Q: What does r²SCAN+rVV10 give for Sb(0001) on SrO(001) (rock salt structure)?
A: The vertical distance across the interface is 3.39 Å.

Task: estimate the r²SCAN+rVV10 result for Sn(100) on YVO4(100) (zircon structure).
Answer: vertical distance across the interface 2.28 Å